crystal  symmetry  case  method  remark  maximum site-projected spin moment [μB]
(10-10) MnPtF6 surface  R-3  7.6 Å slab  r²SCAN+rVV10  not the ground state  4.143
Cs2HfF4Cl2  C2/m  neutral F vacancy, 36-atom cell  r²SCAN+D3(BJ)-ATM  doubtful: differences from other cells or methods may come from unequal k-meshes, smearings or other settings  0.207
CoPt2O6  -  (10-10) film, about 13 Å thick (on the ordered crystal's own axes), with S for the outermost O  HSE03  -  3.088
AgCu2MnSe4  I-42m  -  HSE06 hybrid DFT  -  3.732
MoInO4  Cmmm  (010) surface, 10.2 Å film  GGA-PBEsol  doubtful: the cell isn't fully relaxed  0.618
CrHfCN  P3m1  neutral Hf vacancy (next to 3 C and 3 N), 48-atom cell  r2SCAN meta-GGA  -  2.499
FeN4  P-1  (110) surface, 3.6 Å film  HSEsol  -  2.829
vanadium dioxide(R)  -  (101) surface plane, 9.5 Å slab  HSEsol  -  1.256